First-principles data

NaAuIn2 (Cmcm), (001) surface, ending in NaAu over In
functional: r2SCAN meta-GGA
work function: 3.21 eV

(001) tetragonal TiW₇ surface (P4/mmm), outermost layer 2 W, subsurface 2 W and 2 W
functional: r2SCAN meta-GGA
work function: 4.09 eV

(100) tetragonal Rh₂MoO₆ surface (P4₂/mnm), outermost layer 3 O, subsurface Rh₂Mo
functional: r2SCAN meta-GGA
work function: 5.98 eV

(010) orthorhombic W₅Mo surface (Cmmm), outermost layer WMo, subsurface 2 W
functional: r2SCAN meta-GGA
work function: 4.72 eV

(101̄0) hexagonal CaPdPb surface (P6̄2m), outermost layer Ca, subsurface Pd
functional: r2SCAN meta-GGA
work function: 3.18 eV

(010) orthorhombic Sc₃Co₂Si₃ surface (Cmcm), outermost layer 2 Sc, subsurface 2 Si
functional: r2SCAN meta-GGA
work function: 3.31 eV

(100) triclinic V₇S₈ surface (P1̄), outermost layer 2 S, subsurface 4 V, 2 S, 2 S and V
functional: r2SCAN meta-GGA
work function: 4.57 eV

Pt3B2 (R-3c), (0001) surface, ending in B over 3 Pt
functional: r2SCAN meta-GGA
work function: 5.18 eV

(100) antiperovskite Co₃CuN surface, outermost layer CoCu, subsurface Co₂N
functional: r2SCAN meta-GGA
work function: 4.91 eV

(0001) hexagonal Sc₆IrTe₂ surface (P6̄2m), outermost layer Sc₃Ir, subsurface Sc₃Te₂
functional: r2SCAN meta-GGA
work function: 3.41 eV

(110) tetragonal ScB₄ surface (P4/mbm), outermost layer Sc₂B₂, subsurface B
functional: r2SCAN meta-GGA
work function: 3.34 eV

(111) cubic MgTiCo₄ surface (F4̄3m), outermost layer half a layer of Mg, subsurface Co
functional: r2SCAN meta-GGA
work function: 4.02 eV